Computed values

Task: estimate the hybrid DFT (HSE06) result for the H_i-V_Sr associate in tetragonal strontium titanium trioxide (I4/mcm) (charge 0, spin 1/2, about C1 symmetry, nucleus: Sr with 12 O at 2.56 to 2.93 Å, 2.93 Å from the atom with the most spin) (remark: this charge is never the stable one; some of the distortion may be the host's own).
Answer: quadrupole coupling eQVzz/h of ⁸⁷Sr 16.0 MHz, field-gradient asymmetry η 0.56, net spin on the atom (in its Voronoi cell) -0.002 electrons, net s spin on the atom (in its PAW sphere) -0.002 electrons and net d spin on the atom (in its PAW sphere) -0.002 electrons